Computed values

| Crystal | Symmetry | Theory | Remark | Result |
|---|---|---|---|---|
| Ir4Au2B3 | Amm2 | r²SCAN | metallic, and in good metals electrons carry most of the heat | Pugh ratio (K/G) 4.06; longitudinal speed of sound 4.35 km s⁻¹; transverse elastic wave velocity vt 1.87 km s⁻¹; average speed of sound 2.12 km s⁻¹; Debye temperature TD 271 K; minimum lattice thermal conductivity 0.83 W/mK |
| Zr2RuIr3Si4 | P-4m2 | r²SCAN | - | closest Ir–Si contact distance 2.30 Å; closest Ru–Si contact distance 2.37 Å; closest Zr–Ir contact distance 3.09 Å |
| Tl8Bi | I4/mmm | r²SCAN | - | interband imaginary permittivity ε″ at 0.5 eV 116; interband imaginary permittivity ε″ at 0.75 eV 63; interband imaginary permittivity ε″ at 1 eV 48; interband imaginary permittivity ε″ at 1.25 eV 35; interband imaginary permittivity ε″ at 1.5 eV 27; interband imaginary permittivity ε″ at 2 eV 19 |
| BaY2Si3O10 | P2_1/m | r2SCAN shifted to the HSE06 gap | - | photon energy at which the direct absorption coefficient reaches 1 μm⁻¹ 7.19 eV; calculated absorption onset relative to the band gap 0.52 eV; photon energy at which the direct absorption coefficient reaches 10 μm⁻¹ 7.84 eV; direct optical absorption coefficient α at λ = 589 nm 0.00 per μm; ideal PCE at 0.5 μm absorber thickness (direct transitions only) 0.0 % |
| BaCaRu2Si2 | P4mm | r²SCAN | - | interband imaginary permittivity ε″ at 0.5 eV 21; interband imaginary permittivity ε″ at 0.75 eV 27; interband imaginary permittivity ε″ at 1 eV 21; interband imaginary permittivity ε″ at 1.25 eV 14; interband imaginary permittivity ε″ at 1.5 eV 16; interband imaginary permittivity ε″ at 2 eV 11 |
| LiAcPt2In | I-4m2 | r²SCAN | - | density of electronic states at εF 0.35 per eV per atom |
| CaBe2Ge2-type CeIr2Si2 | - | r²SCAN | - | Fermi-level DOS including spin-orbit effects 0.57 per eV per atom |
| Ba4AuSe3 | Pm-3m | r2SCAN+rVV10 | - | spin contribution to the total magnetic moment with SOC 0.66 μB per formula unit |
| MgRh2 | P6_3/mmc | r²SCAN | - | Bader volume averaged over Mg sites 6.0 Å^3; Bader volume averaged over Rh sites 20.6 Å^3 |
| Fe3PtAs8 | P2/m | r²SCAN | - | Js 0.008 T; spin polarization P at the Fermi energy -29 % |
| CsSmS2 | P63/mmc | r2SCAN+rVV10 shifted to the HSE06 gap | - | refractive index n (λ → ∞) 2.18; optical dielectric constant 4.76; real part of the complex refractive index at 589 nm 2.28; Δn (long-wavelength limit) 0.064; birefringence at 589 nm 0.080; Abbe's number 15 |
| KAgFe2Cl8 | P-3m1 | r2SCAN+U+rVV10 | - | total magnetic moment per atom 0.0 μ_B/atom |
| Ag4AuSb | Pm | r²SCAN | - | cell volume per atom 19 Å³/atom |
| TiSnF6 | C2/m | r²SCAN | - | calculated min. direct gap 2.76 eV; calculated band-gap energy (incl. SOC) 2.69 eV |
| ordered CdTe0.5Se0.5 | I-42d | r2SCAN+rVV10 | - | electron effective mass in the ab plane 0.10 m_e; effective mass of electrons along the crystallographic c axis 0.098 m_e |
| C4H9FeN2O2S | C2/m | r2SCAN+rVV10 | - | valence-band separation Ev1 − Ev2 within the VBM spin channel 0.28 eV |